Simulation summary

Hf2Ti2Mn3Ir (Pmmm) | DFT-PBEsol | density of states N(E) averaged over approximately E_F ± 0.2 eV: 0.799 states/eV per atom | electron spin polarization in an energy window around E_F: -39.19 % | maximum site-projected spin moment: 0.567 μB
MoCr4Hf2Ta (No. 47), constrained to the TaNb2Cr4Mo lattice | DFT-r2SCAN | density of states N(E) averaged over approximately E_F ± 0.2 eV: 1.076 states/eV per atom | G_H: 41.34 GPa | Young's modulus E in the Hill approximation: 116.8 GPa | Poisson's ratio from the Hill-averaged bulk and shear moduli: 0.413 | polycrystalline P-wave velocity: 4.795 km s⁻¹ | polycrystalline transverse sound velocity: 1.847 km s⁻¹